DFT results

PBEsol predicts that interstitial C impurity at an asymmetric Σ27 grain boundary in fcc Cu, (1 -4 1)/(-11 -4 5), misorientation 35.4° (site ranked 59 of 65 from the most stable by a learned potential, 1.23 solute atoms per nm²) (remark: not checked against measurements) has a segregation energy from its most stable site in bulk Cu (negative if bound) of -0.14 eV.